Calculated properties

- MnBi2Se2Te2 (R3m, #160), two-dimensional crystal, layer count 2: vdW-DF magnetic moment 0.7 μB per atom
- Rh3Co2Ni (R32, #155): LDA magnetic moment 0.9 μB per atom